Calculated properties

formula & symmetry & system & method & remark & substitution energy E$_{sub}$ [eV] \\
\hline
NiCaAsN & P4/nmm, tetragonal & barium dopant on a calcium site, 1 in every 8 substituted & optB86b-vdW & doubtful: it includes the strain energy of another functional's geometry & 0.77 \\